First-principles data

Nb₄TaC₅ (P6̄m2, hexagonal), with the lattice vectors of TaNb₄N₅ by DFT-PBEsol → mean nearest-neighbour distance 2.216 Å, mean bond length between the C site and its 6 nearest neighbours 2.216 Å
ZnMgSSe (P3m1, trigonal), under uniaxial strain of +1.6% in the [0001] direction, other dimensions fixed by DFT-PBEsol → mean nearest-neighbour distance 2.412 Å, shortest Se–neighbor distance in the first coordination shell 2.457 Å, maximum distance from Se to its first-shell neighbors 2.605 Å
Ga₂SeTe₂, 2D sheet, with the lattice vectors of Sc₂SeTe₂ by DFT-PBEsol → mean nearest-neighbour distance 2.736 Å, vertical height h between the lowest and highest atoms 6.313 Å, mean bond length between the Ga site and its 6 nearest neighbours 2.769 Å
Li₂H₂AsCl (Pm, monoclinic), with the lattice vectors of Li₂H₂PCl by DFT-PBE → mean nearest-neighbour distance 1.951 Å, mean first-shell distance at the As site 1.578 Å
Al₂Ga₃InAs₆ (P3m1, trigonal), (112̄0) biaxial strain, ε∥ = +1%, ε⊥ = 0 by DFT-r2SCAN → mean nearest-neighbour distance 2.490 Å, shortest In–neighbor distance in the first coordination shell 2.577 Å, maximum distance from In to its first-shell neighbors 2.662 Å
BaSiS₂F₂ (Pmn2₁, orthorhombic), with the lattice vectors of PbSiS₂F₂ by rev-vdW-DF2 → mean nearest-neighbour distance 2.026 Å, mean bond length between the Ba site and its 7 nearest neighbours 2.949 Å
VTaO₅ (P2/m, monoclinic), with the lattice vectors of TaNbO₅ by DFT-PBEsol → mean nearest-neighbour distance 1.857 Å, mean bond length between the V site and its 6 nearest neighbours 1.952 Å
InCl, 2D sheet by DFT-PBEsol → mean nearest-neighbour distance 2.805 Å, vertical height h between the lowest and highest atoms 3.446 Å, a-axis lattice constant 4.272 Å, mean bond length between the Cl site and its 5 nearest neighbours 3.031 Å